First-principles data

Compound & Space group & System & Functional & N↑ − N↓ in the atom's Voronoi cell [electrons] \\
\hline
monoclinic HfO$_2$ & P2$_1$/c, #14 & Cu–In defect pair (Cu$_{\mathrm{i}}$–In$_{\mathrm{Hf}}$), charge +1, spin 1/2, about C1 symmetry, nucleus: Cu with 4 O at 1.90 to 1.93 Å, 1 In at 2.51 Å and 1 Hf at 2.58 Å, part of the defect and with the most spin & r2SCAN on HSE06 geometries & 0.578 \\